DFT results

At the DFT (r2SCAN) level, hexagonal Zr₃RhSi₃Ge₂ (P-62m) (remark: doubtful) shows a density of states N(E) averaged over approximately EF ± 0.2 eV of 0.471 states/eV per atom.

At the DFT (r2SCAN) level, tetragonal Ti₄WGa₃ (P4/mmm) shows a ΔEf of -0.4 eV atom⁻¹.

According to r²SCAN+D3(BJ), orthorhombic TaNbPt₃ (Cmcm) has a ΔEf of -0.7 eV atom⁻¹.

According to PET-MAD-S 1.6 (machine-learned potential), Ta2W3Ti2 (R-3m) has an atomic volume of 17 Å³ per atom.

According to DFT-PBEsol, PbSi5C6 (P31m) (remark: doubtful) has an electron effective mass m* of 0.38 m0.

According to hybrid DFT (HSE06), tetragonal Li₂CuBiS₄ (I-42m) has a ΔEf of -0.6 eV atom⁻¹.

According to DFT-PBEsol, rhombohedral Cd₄PbSTe₄ (R3m) (same cell size and shape as Cd₄HgSTe₄) has a calculated energy gap of 0.7 eV.

According to DFT-PBEsol, monoclinic ordered Cd₀.₂₅Hg₀.₂₅Zn₀.₅Te (Cm) (-1% [100] uniaxial strain) (remark: without LO-TO splitting) has a maximum zone-center phonon frequency (no LO-TO splitting) of 183 cm⁻¹.

According to MACE-MPA-0 (machine-learned potential), tetragonal La₂Rh₄NiPdB₂ (I4/mmm) (+3% [001] uniaxial strain) has a lowest optical-branch frequency at the BZ center (negative for an imaginary mode) of -48.91 cm⁻¹.

At the PET-OMAD-S (machine-learned potential) level, Ag2ZnSnS4 (I-42m) (+0.5% biaxial strain in the (110) plane) (remark: without LO-TO splitting) shows a maximum zone-center phonon frequency (no LO-TO splitting) of 327 cm⁻¹.

At the hybrid DFT (HSE06) level, NaGdSe2 (R-3m) (-0.8% biaxial strain in the (0001) plane) (remark: without LO-TO splitting) shows a maximum zone-center phonon frequency (no LO-TO splitting) of 190 cm⁻¹.

According to HSE12s, rhombohedral Sc₄Al₃N₇ (R3m) has an atomic volume of 10 Å³ per atom.

At the DFT-PBEsol level, monoclinic ordered PbSe₀.₅Te₀.₂₅S₀.₂₅ (Cm) (remark: doubtful) shows a mh* (harmonic average over directions) of 0.107 m0.

At the MACE-MPA-0+D3(BJ) (machine-learned potential) level, trigonal ordered AgIn₀.₅Al₀.₅O₂ (P-3m1) shows a bulk modulus K of 134 GPa.

At the hybrid DFT (HSE06) level, trigonal ordered Ga₀.₂₅Al₀.₇₅As₀.₇₅Sb₀.₂₅ (P3m1) shows a lattice parameter along the a axis of 4.093 Å, a c-axis lattice parameter of 13.50 Å, a mass density of 4.217 g/cc, an avg. NN distance rNN of 2.488 Å, a shortest Sb–neighbor distance in the first coordination shell of 2.584 Å and a distance from Sb to its farthest first-shell neighbor of 2.662 Å.

At the TASK level, trigonal Mg₂HgP₂ (P3m1) (remark: doubtful) shows an electron effective mass m* of 0.31 m0.

At the DFT (r2SCAN) level, Sc7InN8 (Cmmm) shows an electron effective mass m* of 0.31 m0.

According to MACE-MPA-0+D3(BJ) (machine-learned potential), rhombohedral Sb₂S₂Se (R3m) has a lowest optical-branch frequency at the BZ center (negative for an imaginary mode) of 54.12 cm⁻¹.

At the HSE06+D3 level, monoclinic InSCl (P2₁/m) shows an atomic volume of 28 Å³ per atom.

At the MACE-MPA-0 (machine-learned potential) level, hexagonal Cu₃In₂Ge (P6/mmm) shows an atomic volume of 18 Å³ per atom.

At the DFT (r2SCAN) level, monoclinic scandium dioxide (C2/m) shows a lowest optical-branch frequency at the BZ center (negative for an imaginary mode) of 197.7 cm⁻¹.

According to DFT-PBEsol, Ta2SiGe3 (Cm) (remark: without LO-TO splitting) has a maximum zone-center phonon frequency (no LO-TO splitting) of 294 cm⁻¹.

According to OFR2, tetragonal iron palladium (I4₁/amd) (biaxial ε∥ = -0.5%, (001) plane) has a calculated energy gap of 0.0 eV.

According to DFT-PBEsol, hexagonal beryllium monoxide (P6₃/m) has a lowest optical-branch frequency at the BZ center (negative for an imaginary mode) of 238.7 cm⁻¹, a κl,avg (300 K) of 85.62 W m-1 K-1, a phonon thermal conductivity κph in the plane normal to c at room temperature of 57.66 W m-1 K-1, a lattice thermal conductivity κL along c at room temperature of 141.5 W m-1 K-1 and an orientation-averaged phonon thermal conductivity at room temperature for isotopically pure material of 85.87 W m-1 K-1. When BeO (alpha, P63mc) is measured, the thermal conductivity is 2.72 W/(cm K), or 272 W/(m K) (300 K). When BeO (bromellite, P63mc) is measured, the thermal conductivity is 370 W/(m K) (in the basal plane).

At the AM05 level, cubic CuAgZn₂ (Fm-3m) shows an atomic volume of 14 Å³ per atom.

At the DFT (r2SCAN) level, Zr4InO2Se (P-6m2) shows a ΔEf of -1.7 eV atom⁻¹.

According to DFT-PBEsol, orthorhombic CuP (Cmcm) has a polarization-averaged intraband plasma energy of 6.735 eV and a direction-averaged ρλ of 9.520 10⁻¹⁶ Ω m².

According to DFT (LDA), rhombohedral ScVN₂ (R-3m) has a density of states N(E) averaged over approximately EF ± 0.2 eV of 0.468 states/eV per atom and a ⟨vF⟩ of 3.398 10⁵ m/s.

At the MS-B86bl level, trigonal Ta₂TiWC₂ (P3m1) shows an atomic volume of 13 Å³ per atom.

At the vdW-DF3-opt1 level, cubic MgNi₃B (Pm-3m) shows an atomic volume of 11 Å³ per atom.

According to B1WC, monoclinic Mg₃BiClI₂ (Pm) has a calculated energy gap of 1.4 eV.

At the DFT-PBEsol level, tetragonal Nb₇V (I4/mmm) shows a density of states N(E) averaged over approximately EF ± 0.2 eV of 1.540 states/eV per atom, a VRH shear modulus G of 29.66 GPa, a Hill-averaged Young's modulus of 84.40 GPa, an elastic tensor component C11 of 218.1 GPa, an elastic tensor component C12 of 189.2 GPa and an elastic tensor component C13 of 139.3 GPa.